{"formula": "monoclinic Pd₇MgSb₂As₂ (001)", "sg": "C2/m", "case": "15.0 Å thick film", "xc": "r²SCAN+SOC", "density of electronic states g(E) within roughly 0.2 eV on either side of the Fermi level [states/eV per atom]": 0.458}
{"formula": "tetragonal Zn₂Ni₃Ti (110)", "sg": "P4/mmm", "case": "3.8 Å thick film", "xc": "DFT (PBEsol)", "density of electronic states g(E) within roughly 0.2 eV on either side of the Fermi level [states/eV per atom]": 0.787}
{"formula": "Ti2InAl", "sg": "P4/mmm", "case": "(110) surface, 8.1 Å film", "xc": "DFT (r2SCAN)", "density of electronic states g(E) within roughly 0.2 eV on either side of the Fermi level [states/eV per atom]": 0.965}
{"formula": "Bi₄Pt₂Rh", "case": "(001) surface slab, thickness ≈ 12 Å, indices referred to the ordered cell, As substituted for the outermost Bi", "xc": "DFT (r2SCAN)", "density of electronic states g(E) within roughly 0.2 eV on either side of the Fermi level [states/eV per atom]": 0.510}
{"formula": "tetragonal GaZnIr₂", "sg": "P4/mmm", "xc": "DFT (LDA)", "density of electronic states g(E) within roughly 0.2 eV on either side of the Fermi level [states/eV per atom]": 0.220, "average Fermi velocity [10⁵ m/s]": 9.826}
{"formula": "IrGe4", "sg": "Ccce", "case": "(001) surface, 5.7 Å film", "xc": "DFT (r2SCAN)", "density of electronic states g(E) within roughly 0.2 eV on either side of the Fermi level [states/eV per atom]": 0.441}
{"formula": "tetragonal Pd₅V₄ (001)", "sg": "I4/mmm", "case": "5.5 Å thick film", "xc": "DFT (PBEsol)", "density of electronic states g(E) within roughly 0.2 eV on either side of the Fermi level [states/eV per atom]": 1.260}
{"formula": "HfRuPdGa", "sg": "I-4m2", "case": "(100) surface, 8.4 Å film", "xc": "DFT (PBEsol)", "density of electronic states g(E) within roughly 0.2 eV on either side of the Fermi level [states/eV per atom]": 0.544}